MACE-MPA-0 (machine-learned potential) run on VZr4Ti3Si8 (space group Pm) finished: shear modulus (Hill average) = 93.81 GPa, Young's modulus (Hill average) = 232.1 GPa